DFT results

We ran DFT-HSE06 on a neutral Sb vacancy (4-fold site) in Sr2Pd4SnSb3 in P-4m2 (30-atom cell, from the pure elements) (remark: doubtful: it includes the strain energy of another functional's geometry) and found that its E$_{form}$ is 1.76 eV.
When a neutral Sb self-interstitial (Sb$_{\mathrm{i}}$) in SbSI (antimony sulfoiodide) in C2/m (36-atom cell, from the pure elements) is calculated with rVV10 (remark: doubtful), the E$_{form}$ is 1.91 eV.
When a neutral Al antisite on the Mn site (AlMn) (6-fold site) in Mn$_3$Al$_2$B$_2$ in Cmmm (35-atom cell, from the pure elements) is calculated with PET-OMat-S (machine-learned potential), the E$_{form}$ is 2.09 eV.
When a neutral H interstitial in CuGa2Te4 in I-42m (35-atom cell, from the pure elements) is calculated with DFT-PBEsol, the E$_{form}$ is 0.25 eV.
When a neutral missing Sc atom (VSc) (next to 2 O, 1 P and 3 S) in Sc$_6$P$_2$S$_3$O in P$\bar{1}$ (36-atom cell, from the pure elements) is calculated with PET-MAD-S 1.6 (machine-learned potential), the E$_{form}$ is 1.25 eV.
When a neutral Pd-on-Pt antisite (site 3 of 5) in WPt14Pd in P4/mmm (32-atom cell, from the pure elements) is calculated with PET-OMat-S (machine-learned potential), the E$_{form}$ is -0.05 eV.
We ran DFT (LDA) on a neutral Ga interstitial in ScCu3Ga2 in P63/mmc (36-atom cell, from the pure elements) (remark: doubtful: it includes the strain energy of another functional's geometry) and found that its E$_{form}$ is 0.63 eV.
When a neutral missing Ti atom (VTi) in In$_2$TiO$_5$ (indium titanate) in Cmcm (32-atom cell, from the pure elements) is calculated with DFT-HSE06, the E$_{form}$ is 12.83 eV.
When a neutral missing Mg atom (VMg) in BaCa$_6$Mg$_2$ in P4/mmm (36-atom cell, from the pure elements) is calculated with DFT-HSE06 (remark: doubtful: it includes the strain energy of another functional's geometry), the E$_{form}$ is 0.25 eV.
When a neutral Ag antisite on the Mg site (AgMg) in MgAgZn$_2$Se$_4$ in I$\bar{4}$2m (32-atom cell, from the pure elements) is calculated with PET-OMat-S (machine-learned potential), the E$_{form}$ is 2.38 eV.
When a neutral missing Nb atom (VNb) in FeNbF$_6$ in Fm$\bar{3}$m (32-atom cell, from the pure elements) is calculated with DFT-r2SCAN (remark: doubtful), the E$_{form}$ is 5.94 eV.
When a neutral Hf antisite on the Pd site (HfPd) in HfTiMoPd in P4mm (32-atom cell, from the pure elements) is calculated with DFT (LDA) (remark: doubtful: it includes the strain energy of another functional's geometry), the E$_{form}$ is 1.73 eV.
When a neutral Sn antisite on the Te site (SnTe) (site 4 of 4) in Zr$_3$SnTe$_8$ in P6$_3$mc (24-atom cell, from the pure elements) is calculated with PET-OMat-S (machine-learned potential), the E$_{form}$ is 0.81 eV.
We ran DFT-PBEsol on a neutral Au antisite on the Cu site (AuCu) in Au$_4$Cu in I4/mmm (25-atom cell, Au-rich) and found that its E$_{form}$ is 0.20 eV.
When a neutral In self-interstitial (In$_{\mathrm{i}}$) in BaPtIn$_3$ in P4/nmm (30-atom cell, from the pure elements) is calculated with DFT-r2SCAN, the E$_{form}$ is 1.11 eV.
We ran DFT-r2SCAN on a neutral missing Bi atom (VBi) in IrBiO$_4$ in P$\bar{1}$ (36-atom cell, from the pure elements) (remark: doubtful) and found that its E$_{form}$ is 5.08 eV.
When neutral H in an interstitial position (H$_{\mathrm{i}}$) in NbPt$_6$Sn in P4/mmm (32-atom cell, from the pure elements) is calculated with r2SCAN+SOC, the E$_{form}$ is 1.10 eV.
We ran DFT-PBEsol on a neutral Li interstitial in NaYO2 in C2/c (32-atom cell, from the pure elements) and found that its E$_{form}$ is 2.42 eV.
When a neutral missing La atom (VLa) in LaYCu$_2$ in P4/mmm (32-atom cell, from the pure elements) is calculated with DFT-PBEsol, the E$_{form}$ is 1.84 eV.
We ran DFT-r2SCAN on a neutral Pt vacancy in La4PtZn3 in P4/mmm (32-atom cell, from the pure elements) and found that its E$_{form}$ is 2.38 eV.
We ran SCAN+rVV10 on a neutral missing In atom (VIn) in ZrPtIn in F$\bar{4}$3m (24-atom cell, from the pure elements) (remark: doubtful: it includes the strain energy of another functional's geometry) and found that its E$_{form}$ is 3.04 eV.
We ran DFT-HSE06 on a neutral O self-interstitial (O$_{\mathrm{i}}$) in NbTi$_3$O$_8$ in C2/m (36-atom cell, from the pure elements) (remark: doubtful: it includes the strain energy of another functional's geometry) and found that its E$_{form}$ is -1.29 eV.
We ran DFT-HSE06 on a neutral missing Ti atom (VTi) (12-fold site) in Ti$_5$Co in P6$_3$/mmc (36-atom cell, Ti-rich) (remark: doubtful: it includes the strain energy of another functional's geometry) and found that its E$_{form}$ is 1.66 eV.
When a neutral Mg self-interstitial (Mg$_{\mathrm{i}}$) in Mg$_2$Au$_3$Ag$_4$ in C2/m (36-atom cell, from the pure elements) is calculated with mBEEF (remark: doubtful: it includes the strain energy of another functional's geometry), the E$_{form}$ is 1.25 eV.